{"formula": "MgV4AlC2", "sg": "P-6m2", "case": "neutral aluminum antisite on the vanadium site (Al(V)) (site 1 of 2), 32-atom cell, from the pure elements", "xc": "HSE06 hybrid DFT", "remark": "doubtful: it includes the strain energy of another functional's geometry", "E_f [eV]": 1.56}
{"formula": "Cu2Al5", "sg": "R-3m", "case": "neutral copper-site vacancy (V(Cu)), 49-atom cell, Al-rich", "xc": "HSE06 hybrid DFT", "remark": "doubtful: it includes the strain energy of another functional's geometry", "E_f [eV]": 0.66}
{"formula": "MgCdZn4S6", "sg": "P3m1", "case": "neutral zinc-site vacancy (V(Zn)) (site 2 of 4), 36-atom cell, from the pure elements", "xc": "r²SCAN+D3(BJ)", "remark": "doubtful: it includes the strain energy of another functional's geometry", "E_f [eV]": 4.78}
{"formula": "Ta3Pd7Au2", "sg": "I4/mmm", "case": "neutral gold antisite on the palladium site (Au(Pd)) (next to 2 Au, 6 Pd and 4 Ta), 24-atom cell, from the pure elements", "xc": "r²SCAN+rVV10+SOC", "remark": "doubtful: it includes the strain energy of another functional's geometry", "E_f [eV]": 0.67}
{"formula": "CaLaAgSe3", "sg": "P21/m", "case": "neutral selenium-site vacancy (V(Se)) (next to 1 Ag), 24-atom cell, from the pure elements", "xc": "HSE06 hybrid DFT", "remark": "doubtful: it includes the strain energy of another functional's geometry", "E_f [eV]": 3.51}
{"formula": "YNiZn11", "sg": "P-1", "case": "neutral nickel antisite on the zinc site (Ni(Zn)) (next to 10 Zn), 26-atom cell, from the pure elements", "xc": "r²SCAN+rVV10", "remark": "doubtful: it includes the strain energy of another functional's geometry", "E_f [eV]": -0.34}
{"formula": "Ni6AlTe2", "sg": "Cm", "case": "neutral Te interstitial, 36-atom cell, from the pure elements", "xc": "r²SCAN+rVV10", "remark": "doubtful: it includes the strain energy of another functional's geometry", "E_f [eV]": 2.38}
{"formula": "Hf2TaSe6", "case": "neutral hafnium antisite on the tantalum site (Hf(Ta)) in a sheet, 36-atom cell, from the pure elements", "xc": "r2SCAN meta-GGA", "E_f [eV]": -2.09}